Computed values

clean GaAs(110), etch step *AsH + HBr(g) → Br (on 1 Ga) + *AsH-H (HBr splitting its H-Br bond; once the site has reacted with 1 HBr), cell area 1.35 nm² / r2SCAN+rVV10 / bond length d_As–H in the product for the bond formed in the reaction: 1.52 Å
clean In$_{0.5}$Ga$_{0.5}$As(110), etch step *AsH + HCl(g) → Cl (on 1 In) + *AsH-H (HCl splitting its H-Cl bond; once the site has reacted with 1 HCl), cell area 1.46 nm² / r2SCAN+rVV10 (remark: the alloy is an ordered stand-in) / bond length d_As–H in the product for the bond formed in the reaction: 1.52 Å